Calculated properties

GGA-PBEsol predicts that β′-TiCu4 has a density of states within about 0.4 eV of the Fermi energy of 0.562 states/eV per atom.
GGA-PBEsol predicts that Ca2Ir3Rh [#166] has a density of states within about 0.4 eV of the Fermi energy of 0.947 states/eV per atom.
GGA-PBEsol gives nickel replacing gold (Ni_Au) in MgYAuCu [#216] (1 out of 8) a density of states within about 0.4 eV of the Fermi energy of 0.606 states/eV per atom.
r²SCAN gives copper replacing rhodium (Cu_Rh) in ZrRhAu [#107] (1 out of 9) a density of states within about 0.4 eV of the Fermi energy of 0.476 states/eV per atom.
HSE12s predicts that a neutral tantalum vacancy (V_Ta) in TaNbW2C3 [#160] (28-atom simulation cell) has a density of states within about 0.4 eV of the Fermi energy of 0.311 states/eV per atom.
DFT-LDA gives a neutral aluminum vacancy (V_Al) (12-fold site) in Ca2Ga2Al5 [#123] (36-atom simulation cell) a density of states within about 0.4 eV of the Fermi energy of 0.335 states/eV per atom.
r2SCAN+rVV10+SOC gives Ba3In2Sn3 [P21/m] a density of states within about 0.4 eV of the Fermi energy of 0.355 states/eV per atom.
r2SCAN+SOC predicts that a neutral Hf-on-Zr antisite in Hf6Zr2Mn [P-62m] (27-atom cell) has a density of states within about 0.4 eV of the Fermi energy of 1.074 states/eV per atom.
r2SCAN+SOC gives the neutral copper interstitial (Cu_i) in NbWSi3C5 [#156] (40-atom simulation cell) (remark: doubtful: the cells may differ in a second way, such as a distortion that only some of them made, so their differences needn't come from the stated change) a density of states within about 0.4 eV of the Fermi energy of 0.200 states/eV per atom.
r2SCAN+SOC predicts that FeSi-type PtAl has a density of states within about 0.4 eV of the Fermi energy of 0.214 states/eV per atom.
GGA-PBEsol predicts that NiAs-type PtSn [#194] has a density of states within about 0.4 eV of the Fermi energy of 0.378 states/eV per atom.
GGA-PBEsol gives a neutral He interstitial in TaPd5Al [P4/mmm] (28-atom cell) a density of states within about 0.4 eV of the Fermi energy of 0.461 states/eV per atom.